Calculated properties

Crystal; Symmetry; Case; Theory; Remark; Result
low-density amorphous InGaZnO₄ (5.53 g/cm³); -; "O atom (of a hydroxyl; neighbours Zn at 1.98 Å (which has 4 O), In at 2.15 Å (5 O), In at 2.49 Å (6 O); H at 1.020 Å; 1.02 Å from the defect) at interstitial H (charge +1; as a hydroxyl; nearest metals Zn at 2.3 Å, Ga at 2.5 Å, In at 2.6 Å, Zn at 2.8 Å and In at 2.9 Å)"; r2SCAN meta-GGA; "such values missed their lab check; a learned potential made the glass"; "nuclear quadrupole coupling constant C_Q of ¹⁷O -3.21 MHz; EFG asymmetry parameter η 0.83"
clean W(110) surface; -; "reaction MoCl5 → MoCl4* + Cl* at a full inhibitor layer of isopropanol (bound by iPrOH → C3H7O* + ½ H2; 4.0 per nm²), less one molecule per cell,, 1.48 nm² supercell, gas pressure 10 Pa"; transition-state theory on rev-vdW-DF2//r2SCAN+rVV10; "not checked against measurements; from a constrained structure, not a true saddle; its electronic state is in doubt; other bonds change too; the inhibitors move aside, over an unknown barrier; with estimated vibrations"; "log₁₀ of the net reaction rate per surface site (s⁻¹) at 250 °C, side reactions ignored 4.1; log₁₀ of the net reaction rate per surface site (s⁻¹) at 400 °C, side reactions ignored 4.1; log₁₀ of the net reaction rate per surface site (s⁻¹) at 550 °C, side reactions ignored 4.0"
α-quartz silicon(IV) oxide; P3₂21, No. 154; Fe on the Si site (FeSi), charge -2, spin 2, about C2 symmetry, nucleus: Si with 4 O at 1.56 to 1.65 Å, 3.11 Å from the atom with the most spin, mean of 2 alike; HSE06 hybrid DFT; the isotropic part lacks core polarization; "²⁹Si A-tensor principal component of least magnitude -3.44 MHz; ²⁹Si principal hyperfine coupling constant (intermediate in magnitude) -3.89 MHz; ²⁹Si A-tensor eigenvalue of greatest magnitude -5.24 MHz"
the reaction AlH3Br* + TiBr3* → TiHBr3* + AlH2Br* on Al-terminated γ-TiAl(110); -; -; harmonic transition-state theory on optB88-vdW//rev-vdW-DF2; "the same calculation in rev-vdW-DF2 missed its lab check on barriers; a bond is so stretched that an adsorbate may be little more than its pieces; further bonds break past the saddle"; "log10 of the forward reaction rate per site in s⁻¹ at unit coverages and 200 °C 11.6; log10 of the forward reaction rate per site in s⁻¹ at unit coverages and 300 °C 11.8; log10 of the forward reaction rate per site in s⁻¹ at unit coverages and 400 °C 11.9; log₁₀(k_−1/s⁻¹), reverse step, per site with θ = 1 for each reacting adsorbate, T = 300 °C 10.4"